Simulation summary

- substrate-free ZrO₂ film with a thickness of 7 cation layers, cut parallel to the (100) plane of the polar Pca21 crystal, uncapped clean surfaces, c-axis polar: one-shot HSE06 on r2SCAN+rVV10 orbitals and geometries (remark: not checked against measurements; the k-mesh can miss a band edge) electron affinity (from the bulk band edge, mean of both faces) 2.94 eV